DFT results

Task: estimate the HSE result for neutral V_Te in a sheet of Ga2SeTe (32-atom cell, from the pure elements).
Answer: formation enthalpy 2.53 eV

Task: estimate the r²SCAN result for neutral V_Au in AgAuS2 (silver gold sulfide) (P21/c) (32-atom cell, from the pure elements).
Answer: formation enthalpy 2.32 eV

Q: What does PET-MAD-S 1.6 (machine-learned potential) give for a neutral Ge vacancy (site 4 of 7) in SnGe11 (R3) (48-atom cell, Sn-rich)?
A: The formation enthalpy is 2.40 eV.

Q: What does mBEEF give for neutral V_H (2-fold site) in Ba2CdH6 (barium cadmium hydride) (I4/mmm) (36-atom cell, from the pure elements) (remark: doubtful: it includes the strain energy of another functional's geometry)?
A: The formation enthalpy is 0.65 eV.